* gaseous NiO2, name: nickel dioxide: binary-encounter-Bethe (BEB) theory on Hartree-Fock orbitals with an ωB97M-V threshold (remark: not checked against measurements; Hartree-Fock's electronic state may differ from DFT's; a ground state's spin is unsure) 100 eV total electron ionisation (EI) cross-section 5.30 Å², 200 eV total electron ionisation (EI) cross-section 4.89 Å², 500 eV total electron ionisation (EI) cross-section 3.33 Å², 1000 eV total electron ionisation (EI) cross-section 2.17 Å²
* gaseous PbF3, name: lead trifluoride: binary-encounter-Bethe (BEB) theory on Hartree-Fock orbitals with an ωB97M-V threshold (remark: not checked against measurements; too low, as an outer core shell is left out) 100 eV total electron ionisation (EI) cross-section 5.82 Å², 200 eV total electron ionisation (EI) cross-section 5.27 Å², 500 eV total electron ionisation (EI) cross-section 3.45 Å², 1000 eV total electron ionisation (EI) cross-section 2.19 Å²